(001)-oriented Na3C4S surface (space group Immm), another cut
functional: DFT-r2SCAN
surface energy γ: 0.3 J/m²

YTa3S6 (space group P6322), temperature: 300
functional: Boltzmann equation in r²SCAN+rVV10
BTE-calculated mean phonon thermal conductivity κph at 300 K using the r²SCAN functional: 14.70 W m-1 K-1
minimum principal component of κph(300 K) from the BTE at the r²SCAN level: 6.53 W m-1 K-1
lattice thermal conductivity anisotropy ratio κ_max/κ_min at 300 K (BTE, r2SCAN): 2.87
r2SCAN BTE mode-averaged phonon linewidth normalized by frequency at 300 K: 0.31 %
proportion of κL due to wave-like phonon tunnelling at 300 K (Boltzmann equation, r2SCAN): 0.80 %

(001)-oriented Mg2AuGa8 surface (space group P4/mmm)
functional: DFT-r2SCAN
WF: 4.6 eV

ordered Ga0.2Al0.8 (space group R-3m)
functional: revTPSS
formation enthalpy: 0.0 eV atom⁻¹

ZnSc7N8 (space group Fm-3m), (100) surface
functional: DFT-r2SCAN
surface energy γ: 1.2 J/m²

Mg2AlNbO6 (space group R3)
functional: DD-r²SCANH with spin-orbit coupling
calculated electronic band gap: 6.4 eV

Pb3WN4 (space group I-43m)
functional: DFT-r2SCAN
formation enthalpy: 0.3 eV atom⁻¹

Zr3Pt3Sb4 (space group I-43d)
functional: phonons at Γ and the response to a field (r²SCAN)
εs (AMSET input): 42.3
effective polar optical phonon energy: 18 meV

SnICl (space group Pnma)
functional: DFT-HSE06
calculated smallest valence-to-conduction band separation at the same k-point: 3.16 eV
calculated Eg (with SOC): 2.96 eV

Na2LiTaNb2O6 (space group R3m)
functional: DFT-r2SCAN
net spin moment: 0.0 μ_B/atom

IrSi2 (space group Cmce), start: r²SCAN
functional: G₀W₀@r²SCAN
G0W0 quasiparticle lifetime of electrons 2 eV above the Fermi level: 13.9 fs
inelastic mean free path (IMFP) of 2 eV electrons from G₀W₀: 7.3 nm
hot-hole lifetime at 2 eV (G0W0): 9.1 fs
hot-hole inelastic mean free path λh at 2 eV from one-shot GW: 3.8 nm
inelastic mean free path (IMFP) of 5 eV electrons from G₀W₀: 1.9 nm

Zn2SiS2 (space group Cm)
functional: DFT-r2SCAN
mean atomic volume: 20 Å³/atom